Computed values

compound & case & functional & minimum non-bonding separation of adsorbate O from surface H [angstrom] & largest C-O bond length change upon adsorption [angstrom] & largest C-H bond length change upon adsorption [angstrom] & largest O-H bond length change upon adsorption [angstrom] \\
\hline
acetic acid adsorbed on diamond(111), with one H on each top C atom & not dissociated, surface concentration 1.14E14 cm-2 & r2SCAN+rVV10 & 2.65 & 0.003 & 0.002 & 0.001 \\